First-principles data

With PBE+D3(BJ), we obtain for PdTaNbS6 (Cm, #8) an average DOS within approximately ±0.2 eV of the Fermi level of 0.161 states/eV per atom.

Calculations on Ru2B3 (P6_3/mmc, #194) with DFT (LDA) yield an average DOS within approximately ±0.2 eV of the Fermi level of 0.202 states/eV per atom.

With DFT (r2SCAN), we obtain for Nb3Ta3PtAl (R3) (+1.5% biaxial strain in the (0001) plane) an average DOS within approximately ±0.2 eV of the Fermi level of 1.209 states/eV per atom, a strain energy of 6.913 meV/atom and a mean in-plane stress (negative in compression) of 4.339 GPa.

Calculations on BaMoO2S (P4/mmm) (on the lattice of SrMoO2S) with DFT (r2SCAN) yield an average DOS within approximately ±0.2 eV of the Fermi level of 0.458 states/eV per atom.

Calculations on CoNi3GeSi3 (Pm, #6) (-1.2% biaxial strain in the (001) plane) with DFT (LDA) yield an average DOS within approximately ±0.2 eV of the Fermi level of 0.267 states/eV per atom, a strain energy of 3.477 meV/atom and a mean in-plane stress (negative in compression) of -4.021 GPa.

With DFT (PBEsol), we obtain for hexagonal close-packed Al an average DOS within approximately ±0.2 eV of the Fermi level of 0.410 states/eV per atom and an avg. Fermi velocity vF of 15.02 10⁵ m/s.

With vdW-DF-cx, we obtain for RuCo5Ni (Cm, #8) an average DOS within approximately ±0.2 eV of the Fermi level of 1.486 states/eV per atom, a spin polarization near EF of -35.84 % and a max. atomic spin moment ms of 1.675 μ_B.

Calculations on ScBN2 (P-6m2) (on the lattice of AlBN2) with DFT (LDA) (remark: doubtful) yield an average DOS within approximately ±0.2 eV of the Fermi level of 0.101 states/eV per atom.